Computed values

HfWSi (space group #189) was studied in r2SCAN meta-GGA, where its density equals 13.22 g/cm³, its energy above competing phases equals 118 meV/atom, its cohesive energy equals 6.90 eV/atom and its states at Fermi level equals 0.99 per eV per atom.

Within r²SCAN+rVV10, OsMo7Se16 (space group #1) (NSP calculation) is found to have a density of 7.11 g/cm³ and a cohesive energy of 4.54 eV/atom.

Within r²SCAN+rVV10, Ti7Sn4 (space group #12) is found to have a density of 6.46 g/cm³, an energy above competing phases of 25 meV/atom, a cohesive energy of 4.79 eV/atom and a states at Fermi level of 0.63 per eV per atom.

HgCd2O3 (space group #166) was studied in r2SCAN meta-GGA, where its density equals 8.68 g/cm³, its energy above competing phases equals 7 meV/atom and its cohesive energy equals 2.82 eV/atom.

Ta24W7Pt (space group #225) was studied in r2SCAN meta-GGA, where its density equals 17.46 g/cm³, its energy above competing phases equals 29 meV/atom, its cohesive energy equals 7.98 eV/atom and its states at Fermi level equals 0.96 per eV per atom.

Ce2SiBr2 (space group #166) was studied in r²SCAN+D4, where its density equals 4.75 g/cm³ and its energy above competing phases equals 5 meV/atom.

Within r2SCAN meta-GGA, Ir2PbSn2 (space group #194) is found to have a density of 12.91 g/cm³, a cohesive energy of 4.85 eV/atom and a states at Fermi level of 0.33 per eV per atom.

BaLa2F8 (space group C2/m) was studied in r²SCAN+rVV10, where its density equals 5.44 g/cm³ and its cohesive energy equals 6.05 eV/atom.

Within r²SCAN+rVV10, InPaO4 (space group I41/amd) is found to have a density of 9.21 g/cm³, an energy above competing phases of 42 meV/atom and a cohesive energy of 6.51 eV/atom.

tetragonal CsReO4 (space group #141) was studied in r2SCAN meta-GGA, where its density equals 4.94 g/cm³, its energy above competing phases equals 10 meV/atom and its cohesive energy equals 5.31 eV/atom. Measurements on CsReO4 (orthorhombic H0_4, Pnma) find a density of 4.99 g/cm³.

Ni3Ti-type HfPd3 was studied in r²SCAN+rVV10, where its density equals 13.26 g/cm³, its energy above competing phases equals -125 meV/atom, its cohesive energy equals 5.90 eV/atom and its states at Fermi level equals 0.15 per eV per atom.

Within r2SCAN meta-GGA, Hf36CuSn18P17 (space group #164) is found to have a density of 10.30 g/cm³, an energy above competing phases of 73 meV/atom, a cohesive energy of 5.70 eV/atom and a states at Fermi level of 0.62 per eV per atom.

Cd3In2Se6 (space group #146) was studied in r²SCAN+rVV10, where its density equals 5.46 g/cm³, its energy above competing phases equals 21 meV/atom and its cohesive energy equals 3.01 eV/atom.

Ba3In2O5F2 (space group #139) was studied in r²SCAN+rVV10, where its density equals 6.38 g/cm³, its energy above competing phases equals 10 meV/atom and its cohesive energy equals 5.18 eV/atom.

Within r²SCAN+rVV10, Sc2MgO (space group #194) is found to have a density of 3.13 g/cm³, a cohesive energy of 4.87 eV/atom and a states at Fermi level of 0.658 per eV per atom.

Within GGA-PBEsol, Mo6Fe7 (space group R-3m) is found to have a density of 9.94 g/cm³, an energy above competing phases of 4 meV/atom and a states at Fermi level of 0.97 per eV per atom.

NbMo2Si6 (space group #139) was studied in r2SCAN meta-GGA, where its density equals 6.08 g/cm³, its energy above competing phases equals 41 meV/atom, its cohesive energy equals 5.52 eV/atom and its states at Fermi level equals 0.20 per eV per atom.

Within r2SCAN meta-GGA, Ta4CoGe (space group #124) is found to have a density of 14.66 g/cm³, an energy above competing phases of 32 meV/atom, a cohesive energy of 7.04 eV/atom and a states at Fermi level of 0.59 per eV per atom.

Cu2NiSnO4 (space group #10) was studied in r2SCAN meta-GGA, where its density equals 6.31 g/cm³, its energy above competing phases equals 21 meV/atom and its cohesive energy equals 4.52 eV/atom.

Th4Ni2InGe4 (space group C2/m) was studied in r2SCAN meta-GGA, where its density equals 10.02 g/cm³, its energy above competing phases equals 83 meV/atom, its cohesive energy equals 5.35 eV/atom and its states at Fermi level equals 0.61 per eV per atom.

Within r²SCAN+rVV10, half-Heusler YPtSb is found to have a density of 9.54 g/cm³, an energy above competing phases of -163 meV/atom and a cohesive energy of 5.74 eV/atom.

rock-salt MnS was studied in r²SCAN+U+rVV10, where its density equals 4.11 g/cm³ and its energy above competing phases equals -95 meV/atom. Measurements on MnS (Fm-3m) find a density of 4 g/cm³ (α, cubic, 298 K).

Within r2SCAN meta-GGA, Co23Rh24InAs24 (space group #6) is found to have a density of 10.08 g/cm³, an energy above competing phases of 151 meV/atom, a cohesive energy of 4.53 eV/atom and a states at Fermi level of 0.51 per eV per atom.

Zn8Sc15SbO32 (space group #166) was studied in HSE06 hybrid DFT, where its density equals 4.50 g/cm³ and its energy above competing phases equals 67 meV/atom.

Within r2SCAN meta-GGA, SrNi3 (space group #194) is found to have a density of 6.07 g/cm³, an energy above competing phases of 26 meV/atom, a cohesive energy of 3.94 eV/atom and a states at Fermi level of 0.87 per eV per atom.

Within r2SCAN meta-GGA, Sr3Bi4 (space group #63) is found to have a density of 7.20 g/cm³, an energy above competing phases of 32 meV/atom, a cohesive energy of 2.93 eV/atom and a states at Fermi level of 0.27 per eV per atom.

Within vdW-DF3-opt2, NdRhCl (space group #166) is found to have a density of 6.29 g/cm³, an energy above competing phases of 77 meV/atom and a states at Fermi level of 0.13 per eV per atom.

ScTa3C4 (space group #65) was studied in r2SCAN meta-GGA, where its density equals 11.66 g/cm³, its energy above competing phases equals -1 meV/atom, its cohesive energy equals 8.10 eV/atom and its states at Fermi level equals 0.26 per eV per atom.

Ba2SrIn2O6 (space group I4/mmm) was studied in r2SCAN meta-GGA, where its density equals 6.26 g/cm³, its energy above competing phases equals -1 meV/atom and its cohesive energy equals 4.95 eV/atom.

SmMnSi2 (space group #63) was studied in r2SCAN meta-GGA, where its density equals 6.05 g/cm³, its energy above competing phases equals -11 meV/atom and its states at Fermi level equals 0.28 per eV per atom.

AcAs5 (space group #11) was studied in r2SCAN meta-GGA, where its density equals 6.47 g/cm³, its energy above competing phases equals 1 meV/atom and its cohesive energy equals 3.58 eV/atom.

h-BN (space group P63/mmc) was studied in r²SCAN+D4, where its density equals 2.31 g/cm³ and its energy above competing phases equals -1227 meV/atom. In the lab, it shows a density of 2.28 g/cm³ (hexagonal, theoretical (X-ray) density).